Task: estimate the ωB97M-V//r2SCAN+rVV10 result for the reaction La* + 3 Cl* + THF(g) → La vacancy + LaCl3(THF)(g) at a top La atom (originally bonded to 8 Cl) on LaCl₃ surface with (101̄0) orientation (1.96 nm² cell) (remark: not checked against measurements).
Answer: energy of the overall reaction per atom removed 4.04 eV

Task: estimate the transition-state theory on rev-vdW-DF2//r2SCAN+rVV10 result for the reaction C3H7Si* → C3H7* + Si* at a full inhibitor layer of trichloro(propyl)silane (bound by Si(nPr)Cl3 → SiC3H7* + 3 Cl*; 1.3 per nm²) on bare W(110) (1.48 nm² cell) (remark: r2SCAN+rVV10 missed its lab check on layers' densities and losses).
Answer: Arrhenius activation energy in the forward direction at 250 °C 1.41 eV, log10 of the forward rate constant in s⁻¹ at 250 °C -0.3 and log10(r_fwd / s⁻¹) per site at 250 °C, reverse reaction neglected -0.3

Task: estimate the DFT (r2SCAN) result for a free-standing 1.14 nm diameter [2-1-10] nanowire of TaN in P-6m2 (28 atoms per repeat, as Ta14N14) (remark: magnetic here, unlike the bulk, perhaps spuriously).
Answer: electronic density of states at the Fermi energy, N(EF) 0.143 states/(eV atom)

Task: estimate the HSE06 on r2SCAN geometries result for an O atom (bonded to 2 In and 2 Zn at 2.03 to 2.22 Å) in amorphous InGaZnO₄ (defect-free, quenched sample 5) (remark: such values missed their lab check; a learned potential made the glass).
Answer: C_Q (e²qQ/h) of ¹⁷O 2.07 MHz

Task: estimate the rev-vdW-DF2 result for an ordered monolayer of the carboxylic acid C13H26O2 (R-COOH → RCOO* + ½ H2, R = dodecyl) on unmodified gold (111) (4.58 molecules per nm², 1 per cell) (remark: this kind of calculation missed its lab check; without the herringbone reconstruction).
Answer: molecular layer thickness, taken as the vertical distance from the uncoated surface's top atom to the layer's top atom, H not counted 15.1 Å

Q: What does transition-state theory on optB88-vdW//r2SCAN+rVV10 give for HfCl4 adsorbed on a full inhibitor layer of acetylacetone (enol) (bound by Hacac + OH* → C5H7O2* + H2O; 2.8 per nm²) on Cu2O(100) with 5.6 bridging OH per nm² (a model of copper's native oxide) (1.43 nm² cell, gas at 10 Pa) (remark: not checked against measurements; with estimated vibrations)?
A: The base-10 logarithm of the equilibrium fractional coverage of the intact adsorbate at 250 °C, without reactions is -9.1.

Q: What does RPBE//rev-vdW-DF2 give for SiClF₃ adsorbate on the silicon-terminated (111) face of TiSi₂ in the C54 structure (remark: the same calculation in rev-vdW-DF2 missed its lab check)?
A: The ΔE_ads (negative for stable adsorption) is 0.13 eV and the formation energy relative to HF(g), SiH₄(g), HCl(g) and H₂(g) is -4.04 eV.

Q: What does rev-vdW-DF2 with HSE06 band edges give for In on Ca's site in CaF2 in Fm-3m (with the pure elements as reservoirs) (remark: not checked against measurements)?
A: The E_form (EF at midgap) is 5.12 eV and the q minimizing the formation energy E_f(q) at EF = Eg/2 above the VBM is 1 e.

Task: estimate the r2SCAN+rVV10 result for (Lu, Ta) co-doped monoclinic ZrO₂ (P21/c) with 3.12% Lu and 3.12% Ta on the cation sites (stress-free, one quasi-random Zr30LuTaO64 cell).
Answer: lattice parameter β of the monoclinic cell 99.1 ° and cell volume per cation 34.99 Å3

Q: What does DFT (r2SCAN) give for CaPt2Ge2 in P4/nmm?
A: The cell parameter a is 4.300 Å and the length of lattice vector c is 10.157 Å.

Q: What does r2SCAN+rVV10 give for Nb in place of Ti at the 180° domain wall on (100) in tetragonal PbTiO3 (with a and b clamped to SrTiO3, charge +1, defect at (0.5, 0.5, 0.5) of the non-polar parent's cell, one defect per 145 Å² of wall)?
A: The distance from Nb to its nearest bonded neighbour at the lowest-energy domain-wall site is 1.87 Å, the Nb Bader charge at the energetically favored wall site is 2.84 e, the distance from Nb to its nearest bonded neighbour in the preferred domain is 1.83 Å and the QB(Nb), lower-energy domain is 2.83 e.

Q: What does ωB97X-D3(BJ) give for the gas-phase formation of IrH(CO)₃ and BH₂Cl from IrCl(CO)₃ and BH₃ via ligand exchange?
A: The Ir–Cl interatomic distance for the bond that reacts in the first reactant is 2.33 Å, the Ir–Cl Mayer bond order in the first reactant (reacting bond) is 0.75, the q_Hirshfeld(Ir) in the first reactant is 0.00 e, the B–H bond length (reacting bond, second reactant) is 1.20 Å, the Mayer bond order in reactant 2 of the B–H bond involved in the reaction is 0.98 and the B Hirshfeld charge (reactant 2) is 0.18 e.

Task: estimate the r2SCAN+rVV10 result for a B atom (in BCl2; bonded to 2 Cl, and to 3 Ru of the surface) of reacted BCl3 (split into BCl2 (on Ru) and Cl (on Ru)) on Ru(0001) (clean surface) (coverage 0.99 per nm²) (remark: other products may be lower).
Answer: minimum B–Cl bond length 1.88 Å, distance from B to its farthest bonded Cl neighbor 1.89 Å, shortest B(adsorbate)–Ru(surface) bond length 2.07 Å, length of the longest bond from boron to surface ruthenium 2.31 Å and height relative to the topmost heavy atom of the surface before adsorption 1.6 Å

Task: estimate the PBEsol ΔSCF on r2SCAN+rVV10 geometries result for a Cl atom (bonded to Al; one of 3 alike) of intact adsorbed AlCl3 on amorphous Si3N4 with 4.3 NH2 and 4.3 NH per nm² (coverage 0.86 per nm²) (remark: its lab check passed, but had no case like this; one small patch, and a learned potential made the glass; the surface is metastable, as it has a lower form).
Answer: Cl 2p3/2 core-level binding energy (CLBE, from the surface's pre-adsorption vacuum level, aligned to one measured peak) 203.03 eV

Task: estimate the r2SCAN+rVV10 result for a vacancy of Se in free-standing monolayer WSSe (Janus 2H).
Answer: stable defect charge q (EF = midgap) 0.00 e

Q: What does PBE0-D3(BJ)/SMD//B3LYP-D4 with no outer waters give for the aqueous conversion of [CeCl(H2O)7]³⁺ (square antiprismatic, singlet) to [CeCl(H2O)8]³⁺ (tricapped trigonal prismatic, singlet) (balanced by liquid water) (remark: not checked against measurements)?
A: The ΔG° at 25 °C is 4.2 kJ/mol.

Task: estimate the HSE06 on r2SCAN+rVV10 geometries result for 1L-Ga₂Se₃ (α-In₂Se₃ type) (at -4% biaxial strain, uniform polarization reversal at fixed lattice) (remark: not checked against measurements; not at this method's own saddle).
Answer: switching barrier 111.62 meV per 5-atom cell

Q: What does HSE06-D3(BJ)//r2SCAN+rVV10 give for MoO2Cl2 adsorbed on a full inhibitor layer of (3-aminopropyl)triethoxysilane (bound by APTES + H* → SiC7H18NO2* + C2H6O; 1.4 per nm²) on a-SiO₂ with an OH site density of 4.1 sites/nm² (1.45 nm² cell) (remark: not checked against measurements; one patch of a glass that a learned potential made; the slab has a lower form)?
A: The molecular ΔE_ads (negative for binding) is -1.09 eV.

Q: What does HSE06+rVV10 on r2SCAN+rVV10 geometries give for single Pd atom on suspended single-layer 1T-SnS₂ with one V_S in the top face (remark: not checked against measurements; from below, a trap on the path costs more to leave)?
A: The through-layer migration barrier for an atom landing on the upper face, relative to its landing site is 1.20 eV and the penetration barrier from below, relative to the landing site is 0.94 eV.

Q: What does transition-state theory on optB88-vdW//r2SCAN+rVV10 give for tetrakis(dimethylamido)hafnium adsorbed on a full inhibitor layer of ethanol (bound by EtOH + OH* → C2H5O* + H2O; 3.4 per nm²) on amorphous MoO3 with 4.1 OH per nm² (a model of molybdenum's native oxide) (1.46 nm² cell, gas at 10 Pa) (remark: not checked against measurements; its electronic state is in doubt; one patch of a glass that a learned potential made; with estimated vibrations)?
A: The base-10 logarithm of the equilibrium fractional coverage of the intact adsorbate at 250 °C, without reactions is -0.1.

Q: What does r2SCAN ΔSCF give for an In atom (with a share of the trapped electrons; neighbours O at 2.14, 2.20, 2.27 and 2.35 Å; nearest metal Zn at 2.58 Å; 3.4 Å from the defect) at an O vacancy holding one H (charge -1; as H on metal; the missing O was bonded to 1 In, 1 Ga and 1 Zn; nearest metals Ga at 2.1 Å, Zn at 2.3 Å, Zn at 3.1 Å, In at 3.4 Å and Zn at 3.5 Å) in amorphous In-Ga-Zn-O (In:Ga:Zn = 1:3:6) (remark: not checked against measurements; a learned potential made the glass; it may ionize in a larger cell; metals trap two of the electrons, and in HSE06 such forms are almost never as stable as charge +1; without the cell's charged background, about 0.2 eV higher per unit of positive charge)?
A: The In 3d XPS binding energy shift vs. the mean over In atoms in the defect-free film is -0.88 eV.

Q: What does r2SCAN+rVV10 give for the band of the wag of SiH2 bonded to Ge and Si (one mode per cell) at the reacting site before the step SiH2* → SiH* + H* (bridging neighbouring atoms of two dimers in one row (Si and Ge)) on otherwise adsorbate-free Si(001)(2×1) (2.4 nm² cell)?
A: The harmonic normal-mode frequency is 646 cm^-1 and the harmonic frequency ω of the deuterated analog (D for H) is 485 cm^-1.

Task: estimate the HSE06 on r2SCAN geometries result for a Ga atom (bonded to 5 O at 1.87 to 2.08 Å) in amorphous Ga-Zn oxide (Ga:Zn = 1:5) (defect-free, quenched sample 1) (remark: such values missed their lab check; a learned potential made the glass).
Answer: ⁷¹Ga quadrupolar coupling constant C_Q 9.0 MHz

Task: estimate the HSE06 on r2SCAN geometries result for heavily doped InGaZnO₄ (R3m) in which 1.4×10²¹ tungsten atoms per cm³ replace 11.1% of the indium atoms (crystal with Ga and Zn in separate layers, periodic array of neutral dopants, at the undoped r2SCAN lattice, site symmetry m, no spin-orbit coupling) (remark: this method missed its lab check; dopant states pin the Fermi level, so the carrier count is an estimate).
Answer: shift of the absorption onset to higher energy on filling the rigid bands of the undoped host with as many electrons 0.483 eV, rigid-band conductivity effective mass of the pure host at the same free-electron density 0.309 m_e and unscreened free-carrier plasma energy from rigid filling of the undoped host's conduction bands to the same electron concentration 0.986 eV

Q: What does CCSD(T)//ωB97X-D3(BJ) give for the gas-phase dissociative ionization e⁻ + (SiMeCl2)2 → CH3SiClSiCl2CH3⁺ (rearranged) + Cl + 2 e⁻ (parent molecule: 1,1,2,2-tetrachloro-1,2-dimethyldisilane) (remark: not checked against measurements)?
A: The thermodynamic threshold energy at 0 K is 11.55 eV.

Q: What does r2SCAN+rVV10 give for an unsupported (1̄01) nanosheet comprising 8 cationic layers of m-ZrO₂ (P21/c) (with 1 H2O taken up on each face per 35 Å² cell) (remark: not checked against measurements)?
A: The effective coordination number (ECoN) of cation layer 1, counted from the surface (average of the two surfaces) is 5.7, the effective coordination number (ECoN) of cation layer 2, counted from the surface (average of the two surfaces) is 6.7, the effective coordination number (ECoN) of cation layer 3, counted from the surface (average of the two surfaces) is 6.7 and the effective coordination number (ECoN) of cation layer 4, counted from the surface (average of the two surfaces) is 6.7.

Q: What does DFT-LDA give for wurtzite AlN with Li on 8.33% of the cation sites and Si on 16.7% of the cation sites (stress-free, one quasi-random Al36Si8Li4N48 cell) (remark: the same calculation in r2SCAN+rVV10 missed its lab check)?
A: The basal-plane high-frequency permittivity ε∞,11, 3 ∥ c is 4.50 and the high-frequency relative permittivity ε∞ along c is 4.70.

Q: What does ωB97M-V//ωB97X-D3(BJ) give for the gas-phase dissociation ZnH(OMe)⁺ → Zn(OMe)⁺ + H (remark: not checked against measurements)?
A: The dissociation energy (T = 0 K) is 2.59 eV.

Task: estimate the CCSD(T)//PBE0-D3(BJ) result for the gas-phase reaction TaF3 → TaF2 + F (remark: a ground state's spin is unsure).
Answer: enthalpy of bond dissociation at 298 K 635.4 kJ/mol

Task: estimate the HSE06 (partly with r2SCAN force constants) + T-matrix and Boltzmann transport result for a P-for-N substitution in aluminium nitride (AlN) (charge +1, 1 unpaired electron, no free-carrier scattering, 1e20 defects/cm³, averaged over directions) (remark: the same calculation in r2SCAN missed its lab check on dopants that give free carriers; leaves out scattering by the defect's spin or reorientation).
Answer: lattice thermal conductivity at 300 K with defect scattering from the mass difference only 290 W/mK

Task: estimate the ωB97X-D3(BJ) result for gaseous Hf(CH2SiH2CH2SiH2CH3)(MeCp)2(CH3).
Answer: permanent dipole moment 2.41 D

Task: estimate the B2GP-PLYP-D3(BJ)//ωB97X-D3(BJ) result for dissociative electron attachment to gas-phase WHCl₅ yielding Cl⁻ and WHCl₄ (remark: not checked against measurements).
Answer: thermodynamic threshold energy at 0 K -1.19 eV